Calculated properties

[DFT (PBEsol)] ordered Hf₀.₂₅Zr₀.₂₅Ti₀.₅GeSi (C222, no. 21), ε_[010] = -0.75%, uniaxial: volume = 15.7 Å³ per atom
[DFT (PBE)] ordered Ga₀.₅Al₁.₅O₃ (R3, no. 146), (0001) plane strained biaxially by +2.4% (remark: doubtful): hole mass (harmonic mean over directions) = 0.956 m_e
[DFT (PBEsol)] MnNi₃Al₂ (I4/mmm, no. 139), I4/mmm configuration, 56% heteroatomic pairs: density of states within about 0.4 eV of the Fermi level = 0.602 states/eV per atom, spin polarisation near the Fermi level = -17.95 %, largest spin moment on one atom = 3.325 μB, energy relative to the P4/mmm order = -18.66 meV/atom
[DFT (r2SCAN)] β-lithium aluminide (Fd3̄m, no. 227), (111) plane strained biaxially by -1%: lowest optical phonon at the zone centre (negative if imaginary) = 272.9 cm⁻¹
[DFT (PBEsol)] ordered Ga₀.₅Al₀.₅N (P3m1, no. 156), ε_[112̄0] = -1%, uniaxial: energy relative to the unstrained cell = 1.076 meV/atom, uniaxial stress, positive in tension = -3.103 GPa
[Stillinger-Weber (force field)] Zn₃S₂Se (P3m1, no. 156), 3 GPa (remark: without LO-TO splitting): top optical phonon = 477 cm⁻¹
[PET-OMat-S (machine-learned potential)] Si2CGe (R3m): energy of formation = 0.34 eV per atom
[PBE0] InScN2 (P-4m2): computed smallest direct gap = 3.695 eV
[DFT (PBE)] ScTaGe₂Te₂ (P4mm, no. 99): volume = 21.3 Å³ per atom
[DFT (LDA)] Ba2FeI6 (Fm-3m): density = 6.219 g/cm³, mean distance to the nearest neighbour = 2.810 Å, lattice constant a = 10.53 Å, mean distance from the Ba site to its 12 nearest neighbours = 3.722 Å
[DFT (PBE)] Cu₂NiTe₃ (P6̄m2, no. 187): largest spin moment on one atom = 0.126 μB
[DFT (LDA)] PbBrI (P3m1): elastic constant C33 = 24.94 GPa, elastic constant C44 = 10.67 GPa
[DFT (PBEsol)] Na₂SeO₃ (sodium selenite) (P321, no. 150): lattice constant a = 5.592 Å, lattice constant c = 6.324 Å, density = 3.354 g/cm³, mean distance to the nearest neighbour = 1.947 Å, shortest distance from Na to its first shell of neighbours = 2.371 Å, longest distance from Na to its first shell of neighbours = 2.489 Å [experiment: Na2SeO3 (monoclinic, P21/c): density = 3.4 g/cm³]
[DFT (PBE)] ordered CdS₀.₂Te₀.₈ (R3m, no. 160): computed band gap = 0.27 eV
[PET-OMat-S (machine-learned potential)] ordered ZrSi₁.₅Ge₁.₅C (R3m, no. 160): volume = 17.8 Å³ per atom
[DFT (PBE)] Ti₂W₃ (C2/m, no. 12) (remark: without LO-TO splitting): top optical phonon = 238 cm⁻¹
[HSE06@PBE] ordered Sn₀.₅Si₀.₂₅Ge₀.₂₅O₂ (Imm2, no. 44): computed band gap = 3.62 eV
[DFT (PBEsol)] rock-salt AgCl (Fm-3m), started as rocksalt: energy of formation = -0.42 eV per atom [experiment: formation enthalpy = -127 kJ/mol (298 K)]
[rev-vdW-DF2] W₂MoSi₆ (C222, no. 21), (001) plane strained biaxially by -1%: energy relative to the unstrained cell = 3.655 meV/atom, mean in-plane stress, positive in tension = -4.323 GPa
[DFT (PBE)] Si₆C₅Ge (Cm, no. 8), 8 GPa: longest distance from Ge to its first shell of neighbours = 2.235 Å, change in volume = -4.274 %
[DFT (LDA)] InAuS3 (Cc) (remark: doubtful): hole mass (harmonic mean over directions) = 1.424 m_e
[DFT (PBE)] YSc2InN4 (I-4m2), -3% uniaxial strain along [110]: computed band gap = 0.62 eV
[PET-MAD-S 1.6 (machine-learned potential)] ordered CsPbCl₁.₅I₀.₅Br (Pmm2, no. 25), (001) plane strained biaxially by -1%: energy relative to the unstrained cell = 1.187 meV/atom, mean in-plane stress, positive in tension = -0.467 GPa
[optB86b-vdW] In3Al (P4/mmm): density of states within about 0.2 eV of the Fermi level = 0.449 states/eV per atom, mean Fermi velocity = 10.73 10⁵ m/s